DFT results

Crystal  Space group  System  Functional  Remark  Result
bare W(110)  -  reaction [C3H7O]* + Mo(CO)6 → [C3H7O]Mo(CO)5* + CO at a full inhibitor layer of isopropanol (bound by iPrOH → C3H7O* + ½ H2; 4.0 per nm²), less one molecule per cell,, 1.48 nm² cell  optB88-vdW//r²SCAN+rVV10  not checked against measurements; the top may be a constrained point on the way into the layer  transition-state energy relative to the separated reactants 0.29 eV
GaP  F-43m  Bi on P's site at the coherent twin boundary on (111), a rotation twin, charge 0  HSE06 on r²SCAN geometries (VASP)  not checked against measurements  E_seg at the site nearest the fault plane, negative for binding -0.039 eV
Al2B2Ru3  Cmmm  r2SCAN cell and atomic positions, with b > a > c  HSE06 + Boltzmann transport with a constant mean free path  the same calculation in r2SCAN missed its lab check  ordinary RH at 295 K (H ∥ a, low-field limit, negative if electron-like) 1.09 ×10⁻¹⁰ m³/C; ordinary Hall coefficient R0 at 295 K in a weak field parallel to b (negative for electron-like carriers) 2.16 ×10⁻¹⁰ m³/C; ordinary Hall resistivity per unit field ρH/B at 295 K for weak B along c (negative for electron-like conduction) -0.202 ×10⁻¹⁰ m³/C; ordinary ⟨RH⟩ (295 K, B → 0, orientation average) 1.01 ×10⁻¹⁰ m³/C
amorphous Al2O3/monolayer WSe2 stack  -  Al atom (bonded to 5 O at 1.84 to 2.03 Å; 5.8 Å into the amorphous Al2O3 from the interface) in a stack  HSE06 on HSE06+D3(BJ) geometries  one small model of the interface  IAO atomic charge of aluminum in the electronic ground state 1.32 e
GaMe3 adsorbed on amorphous SiO2 with 4.1 OH per nm²  -  molecularly adsorbed at 0.69 per nm²  RPA@PBEsol//r²SCAN+rVV10  not checked against measurements; one small patch, and a learned potential made the glass; the surface is metastable, as it has a lower form  adsorption energy, defined as E(adsorbate/surface) − E(surface) − E(free adsorbate) -0.55 eV
amorphous In-Zn oxide (In:Zn = 1:1)  -  O atom (bonded to 3 In at 2.05 to 2.20 Å), defect-free, quenched sample 2  HSE06 on r²SCAN geometries  such values missed their lab check; a learned potential made the glass  ¹⁷O QCC (C_Q) 4.16 MHz
glassy InGaZnO4  -  Ga atom (bonded to 4 O; 3.00 Å from the defect) at interstitial H (charge +1; as a hydroxyl; nearest metals Ga at 2.4 Å, Zn at 2.5 Å, Zn at 2.7 Å, Zn at 2.8 Å and Ga at 3.0 Å)  r2SCAN  not checked against measurements; a learned potential made the glass; without the cell's charged background, about 0.2 eV higher per unit of positive charge; with the core hole its sign may differ  initial-state gallium 1s core-electron binding energy minus its mean value in the film without defects 0.04 eV; initial-state chemical shift of the Ga 1s XPS binding energy from the same atom's defect-free value 0.10 eV
reaction Si(SiH3)F2-SiH3 + NH3 (Si-Si cleavage, aqueous, Si cluster model)  -  plus 3 explicit H2O, etchant conc. 1 M, proceeding associatively  PBE0-D3(BJ)/SMD//B3LYP-D4  this method missed its lab check  Gibbs free energy of the reactant complex relative to the separated reactants at 25 °C 29.1 kJ/mol; Gibbs energy of the first transition state relative to the separated reactants (Si-N forms and Si-O forms, 25 °C) 69.3 kJ/mol; free energy of intermediate 1 (adduct) at 25 °C with respect to the separated reactants 40.5 kJ/mol; Gibbs free energy of TS2 (Si–Si bond cleavage) relative to the separated reactants at 25 °C 92.5 kJ/mol; G_rel of intermediate 2 after bond scission and attachment of a new group to the center (25 °C, reference: separated reactants) 84.7 kJ/mol; ΔGPC relative to isolated reactants (T = 25 °C) -83.8 kJ/mol
anatase (O2Ti)  -  point defect Na_i, lowest-energy state along the hop path  r2SCAN  not checked against measurements  relaxation volume for q = +1, EF at the VBM 7.3 Å3; relaxation volume for q = +1, EF at the CBM 6.7 Å3
a parallel bilayer of PtSe2 on HfSe2 sliding from AbC AbC to AbC BcA stacking  -  sites lettered from the bottom, anions in capitals, strained to a common lattice  rev-vdW-DF2  not checked against measurements; sensitive to the choice of valence shells  interlayer binding energy (in AbC AbC stacking) 20.81 meV/Å²; sliding barrier (out of AbC AbC stacking) 37.09 meV per unit cell; sliding barrier per area (out of AbC AbC stacking) 3.090 meV/Å²; sliding barrier (out of AbC BcA stacking) 6.38 meV per unit cell; peak interlayer shear stress (out of AbC AbC stacking) 627 MPa
one Zr atom on free-standing monolayer 1H-MoS2 with O in place of one S of the upper face  -  -  RPBE on r²SCAN+rVV10 geometries  the same calculation in r2SCAN+rVV10 missed its lab check; a lower state that displaces an atom of the sheet isn't counted  binding energy at the most stable site, relative to the free atom (positive = bound) 3.51 eV; most favorable site energy, adatom on the perfect sheet as reference -0.99 eV
β-N4Si3  -  point defect N_Si, net spin moment: 1 μB for charge -4, 0 μB for charge -5  HSE06  one charge is never the lowest (negative U); the same atoms are lower as another defect; an unsure charge correction; such values missed their lab check  emission linewidth at 0 K for hole capture by the -5 charge state 0.44 eV
Al2O3/Al0.25Ga0.75N(0001)  -  O atom (bonded to 2 Al at 1.71 to 1.72 Å with an angle of 141°; 5.7 Å from the defect's centre; 1.5 Å into the amorphous Al2O3 from the interface at the N face (000-1) of Al0.25Ga0.75N) at an O vacancy (charge 0; 2.9 Å into the amorphous Al2O3 from the interface at the N face (000-1) of Al0.25Ga0.75N) in a stack  HSE06 ΔSCF  atoms' shifts narrowly missed their lab check; one small model of the interface; the glass has partly ordered  O 1s core-level shift with respect to the mean binding energy in the interior of a-Al2O3 without the defect -1.36 eV
MoSi2  I4/mmm  free-standing (110) slab, 1.81 nm thick,, 8 layers of atoms, upper face decorated with ordered fluorine adatoms (5.6 nm⁻²), J ∥ [1-10], T = 300 K  r2SCAN  not checked against measurements  Sharvin conductance per unit width with EF shifted by -0.2 eV 7.81 G₀/nm; Sharvin conductance per unit width with EF shifted by -0.1 eV 6.24 G₀/nm; Sharvin conductance per unit width with EF shifted by +0.1 eV 5.89 G₀/nm; Sharvin conductance per unit width with EF shifted by +0.2 eV 6.58 G₀/nm
bare (100) face of TiN vs. amorphous SiO2 with 4.1 OH per nm²  -  initial uptake of RuO4 after the inhibitor isopropanol (100 Pa; a full layer wherever it stays), at 10 Pa precursor  transition-state theory on r²SCAN+rVV10 (no better than guessing on published processes)  this method missed its lab check on sticking probabilities; first steps on ideal surfaces, not a film's selectivity; one patch of a glass that a learned potential made; the limits are for a further step that takes 1 s or no time; the slab has a lower form; this approach missed its lab check on selectivity; uptake on SiO2 is rough; uptake on TiN(100) is rough  lower bound of log10 of the TiN(100)-to-SiO2 uptake-rate ratio at 150 °C 11.3; lower bound of log10 of the TiN(100)-to-SiO2 uptake-rate ratio at 250 °C 10.0; lower bound of log10 of the TiN(100)-to-SiO2 uptake-rate ratio at 350 °C 9.1; upper limit of the base-10 logarithm of the uptake rate on TiN(100) relative to SiO2 at 150 °C 23.4; upper limit of the base-10 logarithm of the uptake rate on TiN(100) relative to SiO2 at 250 °C 22.0; upper limit of the base-10 logarithm of the uptake rate on TiN(100) relative to SiO2 at 350 °C 21.1
capture of a free electron by vapor-phase Ru(C2H4)(CO)4 with dissociation to Ru(C2H4)(CO)3⁻ + CO  -  -  ωB97M-V//ωB97X-D3(BJ)  not checked against measurements  thermochemical reaction threshold ΔE(0 K) -0.12 eV
adsorbed SiCl on Si-terminated Mo5Si3(110)  -  -  rev-vdW-DF2  -  adsorbate net charge from Bader charge analysis -0.09 e; adsorbate-induced work function change, one adsorbate per 1.01 nm² 0.02 eV; highest harmonic vibrational frequency of the adsorbate 580 cm-1
Sn(O)H → SnH + O (gas phase)  -  -  ωB97M-V//ωB97X-D3(BJ)  not checked against measurements  energy required to break the bond at T = 0 K 3.52 eV
α-Ge  -  point defect K_Ge, each chemical potential set to the energy per atom of the pure element  HSE06  an unsure finite-size correction; not converged with the cell's size; not checked against measurements  E_form (EF at midgap) 3.94 eV; energetically most favorable charge state, Fermi level halfway between VBM and CBM -1 e; formation energy in the -1 charge state with the Fermi level at the valence band maximum 4.32 eV; formation energy in the -2 charge state with the Fermi level at the valence band maximum 4.86 eV; formation energy in the -3 charge state with the Fermi level at the valence band maximum 5.54 eV
Zr(NMe2)4 adsorbed on amorphous HfO2 with 6.7 OH per nm²  -  molecularly adsorbed at 0.84 per nm²  r²SCAN+rVV10  one small patch, and a learned potential made the glass; at best metastable, as a reacted form is lower in r2SCAN+rVV10; a bond of the surface opens  Q_Bader(adsorbate), net 0.07 e; adsorbate-induced shift of the vacuum level -0.23 eV
AlN(10-10) with all Al on-top sites singly occupied by NH2 and all N on-top sites by H  -  band of the symmetric N-H stretch of weakly hydrogen-bonded NH2 bonded to Al (one mode per cell) at the reacting site after the step N-H* + Hf(NMe2)4 → N-Hf(NMe2)3* + HNMe2, computational cell 0.9 nm² in area  PBEsol  the product may have lower forms  bond length averaged over the stretching bonds 1.025 Å
sapphire (Al2O3)  -  interstitial Na diffusion, path: the lowest for long-range travel within one plane, charge +1  r2SCAN  not checked against measurements  migration barrier 2.68 eV; migration volume (positive if pressure raises the barrier) 5.6 Å3; biaxial strain sensitivity of the activation energy for migration, (001) plane, tension positive -51 meV/%; lowest (signed) strain coefficient of the migration energy among orientations, under uniaxial tension along [100] -63 meV/%; (∂Em/∂ε)_max over orientations, uniaxial stress along [100], tension positive 11 meV/%
Ag_Al at the Σ5 (310)[001] STGB of CsCl-type RuAl  -  solute on the Al site 2.0 Å away from the interface plane, boundary area of 0.84 nm² per solute atom  r2SCAN  not checked against measurements  solute binding energy relative to a substitutional site in bulk RuAl, negative if bound -0.95 eV
Si(100)-(2×1), with one H on each dimer atom  -  band of the Si-Si stretch of Si bonded to C, two Cl and Si (mixed with the symmetric Si-Cl stretch of Cl bonded to Si; motion of the slab's own bonds; one mode per cell) at the reacting site after the step Si-H* + Si(nPr)Cl3 → Si-Si(nPr)Cl2* + HCl, 1.2 nm² cell  rev-vdW-DF2  the product may have lower forms  wave number (harmonic) 429 cm-1